DFT results

According to PET-OMat-S (machine-learned potential), CuMn2Sn2 [Pmma] has a formation energy of 0.01 eV per atom. At the r2SCAN+SOC level, monoclinic palladium telluride (Pd5Te) [C2/m, monoclinic] (remark: doubtful: it includes the strain energy of another functional's geometry) shows a formation energy of -0.20 eV per atom. At the PET-OMat-S (machine-learned potential) level, rhombohedral silver lead manganese chloride (Ag2PbMnCl6) [R-3, rhombohedral] shows a formation energy of -1.01 eV per atom. At the GGA-PBEsol level, Cd2SnS4 [I-4] shows a formation energy of -0.50 eV per atom. According to GGA-PBEsol, orthorhombic barium scandium copper selenide (BaScCuSe3) [Cmcm, orthorhombic] has a formation energy of -1.53 eV per atom. According to r2SCAN+SOC, rhombohedral SnGe4Se2Te3 [R3m, rhombohedral] (remark: doubtful: it includes the strain energy of another functional's geometry) has a formation energy of -0.10 eV per atom. According to SevenNet-l3i5 (machine-learned potential), trigonal Pd7Ag2 intermetallic [P-31m, trigonal] has a formation energy of -0.04 eV per atom. According to r2SCAN+rVV10, orthorhombic Sn2SeSC2N2F2 [Pmn2_1, orthorhombic] has a formation energy of -0.65 eV per atom. At the r2SCAN+rVV10 level, orthorhombic In2Al intermetallic [Fddd, orthorhombic] (remark: doubtful: it includes the strain energy of another functional's geometry) shows a formation energy of 0.09 eV per atom. At the HSE06+D3(BJ) level, a 2D slab of monoclinic Al3B5N5P3 [Cm, monoclinic] (1 layer thick) (remark: doubtful: it includes the strain energy of another functional's geometry) shows a formation energy of -0.59 eV per atom. At the SOGGA level, Ir2PtGe4 [C2/m] (remark: doubtful: it includes the strain energy of another functional's geometry) shows a formation energy of -0.32 eV per atom. According to vdW-DF3-opt1, monoclinic In6Ga2Bi intermetallic [C2/m, monoclinic] (remark: doubtful: it includes the strain energy of another functional's geometry) has a formation energy of 0.03 eV per atom.